DFT results

DFT (LDA) predicts that a (010)-oriented surface of baddeleyite (zirconia) (10.5 Å thick film) has an ionization potential of 3.82 eV.
DFT-PBE predicts that the β-germanium nitride (0001) surface in #176 (6.2 Å thick film) has an ionization potential of 6.21 eV.
DFT-PBE predicts that the zinc silicon phosphide (11-20) surface in #156 (7.5 Å thick film) has an ionization potential of 5.16 eV.
rev-vdW-DF2 gives a 2D slab of Sn3SSe5 in #157 (1 monolayer) (remark: doubtful) an ionization potential of 6.29 eV.